[PBEsol] Fe2Te3 (R-3): net moment = 0.43 μB/atom
[vdW-DF3-opt2] Sc4RhCu2Ga (R-3m) (remark: doubtful: it includes the strain energy of another functional's geometry): energy of formation = -0.60 eV/atom
[HSE06] FePdSe4 (C2/m), parallel spins: net moment = 0.36 μB/atom
[CHGNet 0.3.0 (machine-learned potential)] SnSeO5 (C2/c), at 6 GPa: volume = 13.3 Å³/atom
[HSE06] UAl3 (Pm-3m), +0.75% [001] uniaxial strain (remark: not the ground state): density of states within about 0.2 eV of the Fermi level = 0.383 states/eV per atom, spin polarisation near the Fermi level = 2.04 %, largest spin moment on one atom = 2.380 μB, energy relative to the unstrained cell = 0.538 meV/atom, uniaxial stress, positive in tension = 1.127 GPa
[HSE06] InGaAlSb3 (Cm) (remark: doubtful: the k-mesh, or the interpolation on it, may be too coarse): calculated band gap = 1.03 eV
[r2SCAN] CoCu3 (Pm-3m): density of states within about 0.2 eV of the Fermi level = 0.429 states/eV per atom, mean Fermi velocity = 5.102 10⁵ m/s, spin polarisation near the Fermi level = -40.97 %, shear modulus (Hill average) = 63.07 GPa, Young's modulus (Hill average) = 167.3 GPa, elastic constant C11 = 207.8 GPa
[OFR2] Hf2VS6 (R-3), at 2 GPa: net moment = 0.11 μB/atom
[HSE06] HfAl2F8 (C2/m): volume = 13.5 Å³/atom
[r2SCAN] AlCrRh4Ga2 (P4/mmm): energy of formation = -0.73 eV/atom
[MN15-L] CoPd (R-3m), at 9 GPa: net moment = 1.12 μB/atom; vs measured: CoPd (Fm-3m) at ambient pressure: saturation moment per atom 1.16 μB (extrapolated to 0 K and infinite field, magnetic induction)
[HSE06] K4AuI2Cl (P-1): volume = 41.1 Å³/atom